Simulation summary

Calculations on hexagonal Ge3NZr5 (space group P6_3/mcm, hexagonal) with r2SCAN yield a median phonon energy weighted by contribution to the resistivity at 77 K of 14 meV.

Calculations on triclinic BO3Sm (space group P-1, triclinic) (600 K) with r2SCAN yield a median free path of the heat carriers of 8.8 nm, a median vg (heat carriers) of 2.8 km s⁻¹ and a median τph (heat carriers) of 2.8 ps.